Li2La2Si3 [Cmcm] was studied in r2SCAN with spin–orbit coupling (remark: The undoped crystal's own electrons and holes change the coefficient by 10 μV/K or more up to 10²⁰ per cm³ at 300 K, up to 10²¹ at 600 K and up to 10²¹ at 900 K, and the second set's often at heavier doping and lower temperature too. Those values, of which some even have their sign reversed, hang on the overlap, and on giving electrons and holes the same relaxation time. r2SCAN can close a real gap. HSE06 gives these bands no gap), where its undoped Seebeck coefficient at 300 K equals -11 uV/K, its undoped Seebeck coefficient at 600 K equals -13 uV/K and its undoped Seebeck coefficient at 900 K equals -12 uV/K.